Within DFT-HSE06, VMoNi14 (Imm2) is found to have a density of states within about 0.4 eV of the Fermi level of 0.655 states/eV per atom.
NiPdScCd (#131) was studied in AM05, where its density of states within about 0.4 eV of the Fermi level equals 0.629 states/eV per atom.
Within SG4, TiW3Zr2C6 (#99) (lattice parameters set to Ta2W3TiC6 values) is found to have a density of states within about 0.4 eV of the Fermi level of 0.350 states/eV per atom.
Within r2SCAN+rVV10, AgAu2Y3Cd2Mg (#38) (ordered Amm2 structure with 67% unlike-atom pairs) is found to have a density of states within about 0.4 eV of the Fermi level of 0.627 states/eV per atom.
Sn2Ga6Cu3Ca3Si (#5) (under 9 GPa) was studied in DFT (LDA), where its density of states within about 0.4 eV of the Fermi level equals 0.219 states/eV per atom.
Nb2Co2GeGa (#26) was studied in DFT (LDA), where its density of states within about 0.4 eV of the Fermi level equals 0.733 states/eV per atom.
CrBaF6 (#225) (two-up, one-down spin sequence) was studied in DFT-PBEsol, where its density of states within about 0.4 eV of the Fermi level equals 0.523 states/eV per atom, its spin polarisation near the Fermi level equals 33.18 % and its largest spin moment on one atom equals 1.577 μB.
BiPd2Y (#221) was studied in DFT (LDA) (remark: doubtful), where its density of states within about 0.4 eV of the Fermi level equals 0.362 states/eV per atom.
Au7In2Ga2 (C2/m) (at 5 GPa) was studied in DFT-PBEsol, where its density of states within about 0.4 eV of the Fermi level equals 0.275 states/eV per atom.
Ti6Co5Pd (Immm) was studied in DFT-PBEsol, where its density of states within about 0.4 eV of the Fermi level equals 1.229 states/eV per atom, its spin polarisation near the Fermi level equals 6.15 % and its largest spin moment on one atom equals 0.731 μB.
Within DFT-PBEsol, SrPtAl (P213) is found to have a density of states within about 0.4 eV of the Fermi level of 0.508 states/eV per atom.
VZr2HfN4 (#8) was studied in DFT-HSE06, where its density of states within about 0.4 eV of the Fermi level equals 0.188 states/eV per atom and its largest spin moment on one atom equals 1.889 μB.
TiY2N3 (#65) was studied in DFT-r2SCAN, where its density of states within about 0.4 eV of the Fermi level equals 0.286 states/eV per atom.
Nb6MoRu (Cmmm) was studied in DFT-r2SCAN, where its density of states within about 0.4 eV of the Fermi level equals 0.713 states/eV per atom and its energy relative to the I4/mmm order equals -0.202 meV/atom.
CdZnZr4O (#2) was studied in DFT-r2SCAN, where its density of states within about 0.4 eV of the Fermi level equals 0.733 states/eV per atom.
TiAlCu3 (R3m) (R3m order with 57% unlike pairs) was studied in DFT-PBEsol, where its density of states within about 0.4 eV of the Fermi level equals 0.697 states/eV per atom, its spin polarisation near the Fermi level equals 7.95 % and its largest spin moment on one atom equals 0.157 μB.